First-principles data

CsRbK2Au2Sb2 in No. 6, -1% isotropic strain within the (001) plane; HSE06 hybrid DFT; calculated smallest direct gap 1.597 eV